Simulation summary

PBE0@PBE run on ZnPbSn2O6 in Cm finished: calculated band gap = 3.76 eV